Computed values

compound & symmetry & system & method & remark & result \\
\hline
tetragonal TiPd$_4$ & I4/m & (0 0 1) facet, 3.8 Å slab & r2SCAN & - & DOS near E$_F$ (about ±0.2 eV) 0.844 states/eV per atom \\
monoclinic Bi$_4$Te$_4$SeS & P2/m & - & r2SCAN+D3(BJ) & - & mean Se–neighbor distance (6 nearest neighbors) 3.073 angstrom; mean S–neighbor distance (6 nearest neighbors) 3.028 angstrom \\
orthorhombic MgCdZnTe$_3$ & Imm2 & - & HSEsol+SOC & - & electron effective mass 0.12 mₑ \\
rhombohedral TiVWFe$_9$ & R3m & - & PET-OMat-S (machine-learned potential) & - & elastic modulus C$_{44}$ 44.30 GPa; maximum zone-centre vibrational frequency of the computational cell 316.1 cm^-1; Poisson's ratio (Voigt–Reuss–Hill average) 0.358; polycrystalline longitudinal sound velocity 4.499 km/s; isotropic aggregate V$_S$ 2.114 km/s; θ$_D$^el 314.0 K \\
tetragonal Ti$_4$TaN$_4$ & I4/m & neutral vacancy on the tantalum sublattice ($\mathrm{V_{Ta}}$), 36-site supercell, all Δμ = 0 relative to the elemental phases & HSE06 & doubtful: it includes the strain energy of another functional's geometry & E$_f$ 1.98 eV \\
orthorhombic GaAlN$_2$ & Pna2$_1$ & (0 1 0) facet, 15.7 Å slab & TASK & - & ionization potential 5.92 eV \\
BaZrN2 & P4/nmm & (100) surface, 4.1 Å film & HLE17 & - & electron affinity (EA) 1.41 eV \\
CoTiRhSe4 & Cm & - & r2SCAN & - & ΔH$_f$ -0.79 eV per atom \\
rhombohedral ZnIn$_2$GeO$_6$ & R3 & - & r2SCAN & - & a-axis length 5.273 angstrom; c lattice constant 13.93 angstrom \\
MgCN2 & - & (11-20) film, about 8 Å thick & EV93 & - & ionization potential 4.89 eV \\
GaAl2P3 & P63mc & neutral Ga vacancy, 36-atom cell & WC & - & total spin moment per cell 1.089 Bohr magnetons; maximum local spin moment 0.211 Bohr magnetons \\
tetragonal FeIr$_4$ZnGa$_2$ & P4/mmm & - & r2SCAN & - & a-axis length 4.260 angstrom; c lattice constant 6.005 angstrom \\